First-principles data

monoclinic Ag3RhP2O8 (space group C2/m) was studied in r2SCAN, where its ∂Eg/∂p equals 36.7 meV/GPa, its calculated bandgap volume deformation potential αV equals -4.25 eV, its calculated direct-gap volume deformation potential aV equals -3.40 eV and its bulk modulus equals 116 GPa.

Within r2SCAN, rhombohedral Mg3SeO6 (space group R-3) is found to have a ∂Eg/∂p of 54.8 meV/GPa, a calculated bandgap volume deformation potential αV of -8.06 eV, a calculated direct-gap volume deformation potential aV of -8.66 eV and a bulk modulus of 147 GPa.